DFT results

MgAu2Ga [Fm-3m], +2.4% biaxial strain in the (001) plane
functional: r²SCAN
remark: doubtful
average vF: 11.43 10⁵ m/s

tetragonal PdSi2Ti [P4/mmm]
functional: PBEsol
atomic volume: 13.8 Å³/atom

rhombohedral BiF6In [R-3]
functional: PET-MAD-S 1.6 (machine-learned potential)
lowest optical phonon frequency at Γ (imaginary shown as negative): 74.15 cm⁻¹

orthorhombic InN2Zr [Imma]
functional: MS-B86bl
remark: doubtful: it includes the strain energy of another functional's geometry
energy difference ΔE with respect to the P4/mmm ordered configuration: 17.52 meV atom⁻¹

Ta4RhSn [I422]
functional: r²SCAN
remark: without LO-TO splitting
ω_max(Γ): 293 cm⁻¹

cubic CaO6Pb2Ti [F-43m]
functional: MS2
remark: doubtful: it includes the strain energy of another functional's geometry
formation energy per atom: -1.95 eV/atom

orthorhombic CdCo6Li2Si3 [Cmmm]
functional: HISS
remark: doubtful: a missing or small moment may come from starting with too little spin, or none
density of states within about 0.4 eV of the Fermi energy: 0.200 states/eV per atom

monoclinic Li2Na2O4Rh [C2/m]
functional: r²SCAN
net spin moment: 0.11 μ_B/atom

NaGaSi [P4/nmm]
functional: r²SCAN
remark: doubtful
density of states within about 0.2 eV of the Fermi energy: 0.127 states/eV per atom

trigonal Au4Bi3Ga3 [P3m1], (0001) in-plane biaxial strain of +0.5%
functional: HSE06
density of states within about 0.2 eV of the Fermi energy: 0.340 states/eV per atom
strain energy: 0.431 meV atom⁻¹
average in-plane normal stress (+ tensile, − compressive): 0.468 GPa

Li3Cu7 [C2/m]
functional: r²SCAN
formation energy per atom: -0.01 eV/atom

tetragonal Cl6KRbSn [I-4]
functional: r²SCAN
density: 2.925 g/cm3
mean nearest-neighbor separation: 2.658 Å
cell length a: 7.099 Å
c: 10.28 Å
mean Sn-site bond distance (CN = 6): 2.448 Å